A neutral Li vacancy in LiVS2 in P-3m1 (Li-rich) was studied in r2SCAN meta-GGA, where its formation energy E_f equals 2.55 eV.
The (0 1 0) surface plane of marcasite-type ruthenium diphosphide in No. 58 (P termination above Ru, from the bulk band edges) was studied in r2SCAN meta-GGA, where its conduction band minimum below the vacuum level equals 5.25 eV.
The (0 1 0) surface plane of yttrium gallium oxide Y₃GaO₆ in No. 36 (2 O termination above O and 3 Y, from the bulk band edges) was studied in r2SCAN meta-GGA, where its conduction band minimum below the vacuum level equals 2.79 eV.
A Ni atom occupying a Mg lattice site (Ni_Mg) in magnesium zinc sulfide MgZn₃S₄ in No. 215 (at the allowed chemical potentials that minimize its formation energy) was studied in r2SCAN with HSE06 band edges, where its defect formation energy at the valence band maximum (q = +1) equals -0.23 eV, its defect formation energy at the valence band maximum (q = 0) equals 0.39 eV, its defect formation energy at the valence band maximum (q = -1) equals 2.95 eV and its defect formation energy at the valence band maximum (q = -2) equals 6.97 eV.
A vacancy on the Zn sublattice (V_Zn) in chalcopyrite zinc germanium arsenide in No. 122 (at the allowed chemical potentials that minimize its formation energy) was studied in r2SCAN with HSE06 band edges, where its defect formation energy at the valence band maximum (q = 0) equals 2.13 eV, its defect formation energy at the valence band maximum (q = -1) equals 2.14 eV and its defect formation energy at the valence band maximum (q = -2) equals 2.20 eV.
Within r2SCAN+rVV10, the (001) surface of Ba7Al4Sb9 in Pmmn (ending in Sb over Ba, Ba2Sb4, 2 Al and 2 Al) is found to have a surface energy γ of 0.56 J/m².
Within r2SCAN with HSE06 band edges, a Fe atom occupying a Sc lattice site (Fe_Sc) in scandium niobium oxide Sc₁₁Nb₃O₂₄ in No. 1 (at (0.53, 0.28, 0.18), Wyckoff 1a) (remark: further charges may be stable) is found to have a trap level Et − Ev (+2/+3) of 0.51 eV, a trap depth Ec − Et (+2/+3) of 4.29 eV, a trap level Et − Ev (+1/+2) of 1.10 eV, a trap depth Ec − Et (+1/+2) of 3.70 eV, a trap level Et − Ev (0/+1) of 1.56 eV and a trap depth Ec − Et (0/+1) of 3.24 eV.
Within r2SCAN meta-GGA, the (010) surface of CdZnO2 in Pna21 (ending in O over CdZn) is found to have a surface energy γ of 1.03 J/m².
The (0 0 1) surface plane of intermetallic Ca₂Rh₂Ga₃Sn in No. 8 (Ga termination above Ca) was studied in r2SCAN meta-GGA, where its workfunction equals 4.01 eV.
Interstitial Br diffusion in aluminum nitride (1- charge state) was studied in r2SCAN meta-GGA (remark: r2SCAN's barrier changed by +0.30 eV from the smaller supercell to the larger, so it may not be converged in the cell's size; this method missed its lab check), where its migration energy within the (0 0 1) plane equals 1.24 eV.
Within r2SCAN meta-GGA, a statistically disordered mixed crystal of SrSc₀.₅Tb₁.₅S₄ in No. 62 is found to have a mixing enthalpy of 7.7 meV/atom, a regular-solution interaction parameter of 0.143 eV per shared site, a density ρ of 4.71 g cm⁻³ and a relative volume of mixing ΔV_mix/V_Vegard of 0.1 %.
The (1 0 -1) surface plane of α-stannous fluoride in No. 15 (F termination above F, from the bulk band edges) was studied in HSE06 hybrid DFT, where its conduction band minimum below the vacuum level equals 1.89 eV.